Relaxed structures from a DFT study of interstitial H near the interface of pseudomorphic Si on Si0.75Ge0.25(001)

They can include metastable forms and reference structures, such as a clean host or a free molecule. Learned potentials proposed many of the starting structures, and made any amorphous part.

A periodic cell (Ge60HSi420, charge -1), relaxed in HSE06:
481
Lattice="12.287 12.287 0 -12.287 12.287 0 0 0 32.6992" pbc="T T T"
Si -0.616 1.872 0.69
Ge -1.847 5.525 0.713
Si 1.847 6.745 0.707
Si -6.767 7.999 0.704
Si 5.52 7.999 0.705
Ge -3.082 9.219 0.712
Ge 9.205 9.219 0.713
Ge 0.636 10.403 0.689
Si -7.978 11.672 0.713
Si 4.311 11.671 0.713
Si -4.299 12.89 0.685
Si 7.988 12.89 0.685
Si -0.615 14.158 0.691
Si -9.221 15.347 0.709
Si 3.066 15.345 0.709
Si -5.546 16.614 0.688
Si 6.741 16.613 0.687
Ge -1.847 17.812 0.713
Si 1.847 19.031 0.706
Ge 0.636 22.69 0.689
Si 2.429 4.895 2.05
Si -6.124 6.165 2.043
Si 6.163 6.166 2.045
Si 2.428 17.18 2.049
Ge 0.013 0.026 2.077
Si -1.216 3.665 2.096
Si -2.445 7.377 2.111
Si 1.244 8.556 2.099
Si -7.385 9.828 2.076
Si 4.903 9.828 2.078
Si -3.738 11.08 2.078
Si 8.549 11.08 2.078
Ge 0.015 12.312 2.078
Si -8.593 13.513 2.069
Si 3.695 13.511 2.069
Ge -4.909 14.752 2.073
Ge 7.378 14.751 2.073
Si -1.215 15.952 2.096
Si -2.446 19.663 2.112
Si 1.242 20.841 2.097
Si 0.609 4.315 3.441
Ge 4.288 5.547 3.421
Si -4.302 6.772 3.418
Si -9.219 9.218 3.446
Si 3.07 9.219 3.449
Si -5.556 10.448 3.442
Si 6.732 10.447 3.444
Si -10.404 12.902 3.448
Si 1.886 12.899 3.449
Si -6.768 14.099 3.443
Si 5.52 14.096 3.444
Si 0.609 16.601 3.441
Ge 4.288 17.832 3.419
Si -4.302 19.059 3.42
Si -3.038 3.055 3.459
Si -0.598 7.966 3.458
Ge -1.885 11.674 3.48
Ge 10.402 11.676 3.479
Si -3.037 15.344 3.46
Si -0.598 20.253 3.459
Ge 1.222 2.457 4.843
Ge -3.674 4.922 4.827
Si 0.005 6.133 4.829
Si 3.645 7.387 4.816
Si -4.924 8.594 4.76
Si 7.362 8.594 4.763
Si -1.209 9.797 4.803
Si -9.798 11.073 4.793
Si 2.493 11.074 4.799
Si -6.142 12.288 4.811
Si 6.144 12.287 4.815
Ge 1.225 14.741 4.841
Ge -3.674 17.21 4.829
Si 0.005 18.419 4.83
Si 3.644 19.672 4.813
Si -1.211 22.085 4.8
Si -2.476 13.542 4.869
Si 9.808 13.542 4.871
Ge -7.371 15.945 4.853
Ge 4.915 15.943 4.851
Si -0.647 1.843 6.236
Si -1.806 5.514 6.218
Si 1.838 6.743 6.189
Ge -6.756 7.954 6.169
Ge 5.531 7.955 6.174
Ge -3.068 9.163 6.167
Ge 0.63 10.459 6.191
Si -7.988 11.719 6.16
Si 4.303 11.719 6.171
Si -4.327 12.934 6.187
Si 7.959 12.93 6.192
Si -0.641 14.126 6.234
Si -5.517 16.579 6.232
Si 6.771 16.575 6.23
Si -1.805 17.801 6.219
Si 1.839 19.029 6.19
Ge -3.066 21.451 6.167
Ge 0.626 22.75 6.187
Si 3.058 3.077 6.253
Si 3.059 15.362 6.253
Si 1.228 8.573 7.545
Si 1.219 20.861 7.538
Si -0.001 0.03 7.599
Si -1.227 3.684 7.597
Si 2.453 4.925 7.58
Si -2.475 7.312 7.574
Ge -7.36 9.875 7.554
Ge 4.927 9.873 7.566
Ge -3.667 11.078 7.57
Ge 8.613 11.072 7.577
Si 0.002 12.313 7.6
Si -8.599 13.516 7.57
Si 3.691 13.52 7.578
Si -4.915 14.748 7.577
Si 7.37 14.746 7.579
Si -1.22 15.966 7.59
Si 2.452 17.208 7.581
Si -6.15 18.393 7.587
Si 6.137 18.391 7.582
Si -2.476 19.602 7.575
Si 0.621 4.305 8.949
Si 4.295 5.502 8.938
Si -4.309 6.706 8.921
Ge -0.625 7.987 8.948
Si -5.514 10.452 8.949
Si -10.437 12.925 8.937
Si 1.853 12.918 8.941
Si -6.764 14.15 8.919
Si 5.528 14.152 8.932
Si -3.067 15.34 8.936
Si 9.21 15.343 8.945
Si 4.302 17.778 8.937
Si -4.309 19.007 8.923
Ge 3.033 21.515 8.948
Ge 3.042 9.209 8.966
Si 6.775 10.432 8.967
Si -1.812 11.684 8.973
Si 10.473 11.684 8.97
Si 0.62 16.592 8.951
Ge -0.626 20.275 8.951
Si 1.269 2.478 10.299
Si -3.723 4.886 10.293
Si 0.029 6.133 10.322
Ge -4.902 8.58 10.314
Si -1.23 9.852 10.35
Si -9.89 11.09 10.311
Si 2.403 11.083 10.314
Ge -6.107 12.315 10.317
Ge 6.17 12.305 10.32
Si -2.468 13.507 10.307
Si 9.821 13.509 10.307
Si 1.266 14.76 10.297
Si -7.381 15.96 10.295
Si 4.911 15.962 10.322
Si -3.717 17.173 10.265
Si 0.021 18.417 10.328
Ge 3.693 19.62 10.347
Si -1.234 22.143 10.349
Ge 3.736 7.335 10.385
Ge 7.349 8.559 10.351
Si -5.528 16.548 11.621
Ge -0.588 1.811 11.674
Si 3.076 3.09 11.69
Ge -1.869 5.556 11.664
Si 1.829 6.738 11.713
Si -6.736 7.945 11.725
Si -3.061 9.241 11.71
Si 9.217 9.25 11.698
Si 0.615 10.437 11.7
Ge -8.027 11.69 11.689
Ge 4.264 11.664 11.706
Si -4.259 12.922 11.729
Si 8.024 12.919 11.719
Ge -0.591 14.101 11.674
Si 3.072 15.367 11.691
Si 6.748 16.582 11.683
Ge -1.882 17.851 11.667
Si 1.825 19.021 11.723
Si 0.613 22.725 11.698
Si 5.602 7.798 11.834
Si 1.254 8.602 13.043
Si -4.902 14.778 13.039
Si 7.384 14.761 13.047
Si 1.261 20.894 13.045
Ge -1.239 3.686 13.1
Si 2.444 4.915 13.068
Si -2.498 7.402 13.061
Ge -7.357 9.807 13.103
Ge 4.941 9.752 13.083
Si -3.673 11.068 13.069
Si 8.606 11.07 13.074
Si 0.009 12.246 13.082
Si -8.645 13.541 13.068
Si 3.642 13.532 13.066
Ge -1.232 15.981 13.099
Si 2.47 17.196 13.07
Si 6.152 18.405 13.079
Si -2.485 19.718 13.06
Si 0.01 24.531 13.085
Si -6.041 18.128 13.287
H -5.6 16.827 14.261
Si 0.642 4.291 14.434
Si -4.308 6.765 14.439
Ge -0.623 8.02 14.421
Si -1.839 11.665 14.429
Si 10.446 11.662 14.428
Si -10.444 12.867 14.429
Si 1.841 12.868 14.43
Ge -6.762 14.145 14.431
Ge 5.52 14.136 14.438
Si -3.121 15.403 14.444
Si 0.652 16.59 14.434
Si 4.302 17.819 14.438
Ge -0.612 20.312 14.421
Si 4.235 5.534 14.465
Si 3.052 9.199 14.459
Si -5.487 10.459 14.462
Si 6.783 10.459 14.457
Si 9.167 15.387 14.451
Si -4.258 19.101 14.466
Si 3.054 21.482 14.464
Ge 1.244 2.44 15.826
Si -3.699 4.935 15.811
Ge 0.019 6.128 15.832
Si 3.668 7.377 15.815
Si -4.905 8.605 15.804
Si 7.389 8.63 15.813
Si -1.24 9.865 15.825
Si -9.832 11.047 15.804
Si 2.452 11.046 15.8
Si -6.15 12.272 15.818
Si 6.137 12.266 15.822
Ge -2.481 13.531 15.803
Ge 9.804 13.518 15.813
Ge 1.238 14.731 15.82
Si -7.372 16.016 15.813
Si 4.915 16.006 15.824
Si -3.702 17.236 15.799
Ge 0.017 18.418 15.837
Si 3.693 19.653 15.808
Si -1.24 22.152 15.828
Si 5.533 7.992 17.149
Si -0.625 1.846 17.207
Si -1.869 5.518 17.187
Si 1.874 6.768 17.212
Si -6.752 7.994 17.157
Si -3.074 9.219 17.17
Si 9.217 9.225 17.182
Si 0.612 10.456 17.169
Si -7.994 11.666 17.163
Si 4.289 11.663 17.162
Si -4.338 12.897 17.191
Si 7.948 12.887 17.198
Si -0.627 14.136 17.208
Si -9.173 15.365 17.194
Si 3.103 15.371 17.193
Si -5.531 16.612 17.157
Si 6.757 16.604 17.172
Si -1.872 17.797 17.188
Si 1.882 19.053 17.199
Si 0.613 22.744 17.169
Si -0.002 0 18.538
Si -1.239 3.689 18.544
Si 2.466 4.91 18.543
Si -6.144 6.156 18.524
Si 6.143 6.154 18.52
Si -2.46 7.377 18.526
Si 1.226 8.614 18.532
Si -7.376 9.829 18.519
Si 4.912 9.824 18.516
Si -3.697 11.057 18.529
Si 8.595 11.056 18.542
Si -0.002 12.288 18.534
Si -8.597 13.51 18.53
Si 3.695 13.511 18.524
Si -4.927 14.764 18.519
Si 7.363 14.752 18.526
Si -1.233 15.979 18.548
Si 2.468 17.204 18.544
Si -2.454 19.66 18.525
Si 1.233 20.9 18.526
Si 0.613 4.307 19.883
Si 4.307 5.536 19.883
Si -4.303 6.766 19.879
Si -0.617 7.991 19.878
Si -9.214 9.222 19.88
Si 3.072 9.222 19.879
Si -5.536 10.442 19.88
Si 6.749 10.44 19.881
Si -1.85 11.671 19.879
Si 10.441 11.673 19.887
Si -10.442 12.903 19.882
Si 1.846 12.906 19.877
Si -6.757 14.132 19.879
Si 5.528 14.131 19.883
Si -3.082 15.358 19.881
Si 9.205 15.357 19.886
Si 0.616 16.591 19.886
Si 4.308 17.822 19.887
Si -4.302 19.054 19.875
Si -0.612 20.277 19.874
Si 1.227 2.461 21.23
Si -3.691 4.919 21.23
Si -0.002 6.149 21.232
Si 3.684 7.377 21.231
Si -4.92 8.604 21.234
Si 7.368 8.601 21.233
Si -1.234 9.831 21.231
Si -9.829 11.062 21.234
Si 2.46 11.064 21.23
Si -6.143 12.29 21.23
Si 6.144 12.287 21.231
Si -2.463 13.516 21.23
Si 9.827 13.516 21.236
Si 1.23 14.747 21.232
Si -7.372 15.976 21.23
Si 4.916 15.975 21.234
Si -3.691 17.207 21.226
Si 0.001 18.436 21.231
Si 3.685 19.665 21.233
Si -1.229 22.116 21.232
Si -0.615 1.846 22.582
Si 3.07 3.077 22.58
Si -1.846 5.532 22.58
Si 1.842 6.763 22.582
Si -6.76 7.989 22.585
Si 5.526 7.988 22.583
Si -3.075 9.217 22.585
Si 9.213 9.216 22.582
Si 0.613 10.448 22.578
Si -7.986 11.678 22.582
Si 4.3 11.677 22.583
Si -4.301 12.899 22.584
Si 7.985 12.899 22.585
Si -0.617 14.131 22.578
Si 3.071 15.362 22.583
Si -5.529 16.589 22.582
Si 6.758 16.589 22.585
Si -1.846 17.818 22.577
Si 1.842 19.05 22.583
Si 0.613 22.733 22.583
Si -0.002 0.003 23.933
Si -1.23 3.689 23.933
Si 2.455 4.919 23.931
Si -6.146 6.145 23.934
Si 6.141 6.144 23.932
Si -2.46 7.373 23.933
Si 1.226 8.606 23.932
Si -7.373 9.834 23.933
Si 4.914 9.832 23.932
Si -3.688 11.059 23.937
Si 8.601 11.058 23.936
Si -0.002 12.29 23.931
Si -8.603 13.521 23.931
Si 3.685 13.519 23.933
Si -4.915 14.745 23.931
Si 7.372 14.744 23.933
Si -1.231 15.975 23.929
Si 2.455 17.205 23.933
Si -2.459 19.659 23.931
Si 1.227 20.891 23.935
Si -3.072 3.071 25.284
Si 0.613 4.305 25.283
Si 4.298 5.53 25.282
Si -4.301 6.757 25.285
Si -0.617 7.989 25.284
Si -9.216 9.22 25.283
Si 3.07 9.22 25.281
Si -5.531 10.445 25.286
Si 6.757 10.444 25.285
Si -1.843 11.675 25.286
Si 10.444 11.675 25.286
Si -10.445 12.906 25.283
Si 1.841 12.905 25.282
Si -6.759 14.131 25.281
Si 5.529 14.13 25.283
Si -3.072 15.358 25.282
Si 0.612 16.59 25.282
Si 4.299 17.817 25.283
Si -4.301 19.043 25.283
Si -0.617 20.274 25.284
Si 1.228 2.462 26.635
Si -3.689 4.912 26.635
Si -0.002 6.146 26.636
Si 3.684 7.375 26.629
Si -4.914 8.6 26.634
Si 7.373 8.6 26.633
Si -1.229 9.832 26.636
Si -9.83 11.063 26.633
Si 2.457 11.063 26.632
Si -6.147 12.288 26.634
Si 6.141 12.287 26.634
Si -2.458 13.518 26.638
Si 9.829 13.518 26.639
Si 1.227 14.749 26.634
Si -7.374 15.973 26.631
Si 4.914 15.973 26.632
Si -3.689 17.199 26.634
Si -0.003 18.432 26.636
Si 3.684 19.662 26.63
Si -1.229 22.118 26.636
Si -0.613 1.848 27.989
Si 3.073 3.075 27.984
Si -1.847 5.526 27.985
Si 1.844 6.762 27.983
Si -6.759 7.984 27.979
Si 5.529 7.984 27.978
Si -3.073 9.218 27.986
Si 9.214 9.217 27.986
Si 0.616 10.446 27.983
Si -7.99 11.676 27.986
Si 4.298 11.675 27.986
Si -4.305 12.902 27.985
Si 7.982 12.901 27.985
Si -0.613 14.134 27.988
Si 3.073 15.361 27.984
Si -5.534 16.584 27.985
Si 6.753 16.584 27.986
Si -1.847 17.812 27.985
Si 1.843 19.048 27.983
Si 0.616 22.733 27.983
Si -1.23 3.688 29.344
Si 2.459 4.92 29.333
Si 6.134 6.14 29.332
Si -2.464 7.369 29.331
Si 1.233 8.605 29.334
Si -7.37 9.826 29.327
Si 4.917 9.825 29.327
Si -3.688 11.062 29.337
Si 8.6 11.061 29.337
Si -12.282 12.289 29.334
Si 0.005 12.289 29.334
Si -8.602 13.52 29.339
Si 3.686 13.52 29.338
Si -4.922 14.741 29.339
Si 7.366 14.741 29.339
Si -1.23 15.974 29.344
Si 2.459 17.206 29.333
Si 6.134 18.427 29.333
Si -2.464 19.655 29.331
Si 1.232 20.891 29.334
Si 0.622 4.305 30.687
Si 4.295 5.531 30.695
Si -4.312 6.758 30.679
Si -0.616 7.981 30.673
Si -9.205 9.21 30.684
Si 3.083 9.21 30.685
Si -5.535 10.445 30.684
Si 6.753 10.445 30.683
Si -1.839 11.681 30.681
Si 10.448 11.68 30.681
Si -10.442 12.902 30.69
Si 1.845 12.902 30.69
Si -6.763 14.131 30.698
Si 5.524 14.131 30.698
Si -3.079 15.354 30.689
Si 9.208 15.354 30.689
Si 0.622 16.591 30.687
Si 4.295 17.817 30.694
Si -4.312 19.045 30.679
Si -0.616 20.268 30.673
Si 1.231 2.461 32.041
Si -3.715 4.911 32.024
Si 0.02 6.155 32.031
Si -4.946 8.594 32.027
Si 7.341 8.593 32.028
Si -1.232 9.825 32.005
Si -9.79 11.062 32.026
Si 2.498 11.062 32.026
Si -6.145 12.283 32.045
Si 6.143 12.283 32.044
Si -2.454 13.516 32.046
Si 9.833 13.516 32.045
Si 1.231 14.747 32.041
Si -3.715 17.198 32.024
Si 0.02 18.441 32.031
Si -1.232 22.112 32.006
Si 3.684 7.372 32.054
Si -7.386 15.975 32.051
Si 4.901 15.974 32.05
Si 3.683 19.658 32.053
